We ran rev-vdW-DF2 on the reaction Ir(C2H4)2(acac)* → Ir(C2H4)(acac)* + C2H4* on Ir(211) precovered with 7.7 NH per nm² (1.82 nm² cell, acac: acetylacetonate) (remark: this method missed its lab check on clean surfaces' barriers; the barrier may be far too high, as the path may not begin at the reactant's lowest pose; it binds differently on the clean surface; the clean surface's value is doubtful) and found that its transition-state energy relative to that on the clean surface, both referenced to the gas phase is 2.23 eV.